With PET-MAD-S 1.6 (machine-learned potential), we obtain for D023 HfAl3 (+0.75% (100) biaxial strain) a V/N of 17.0 Å³ per atom.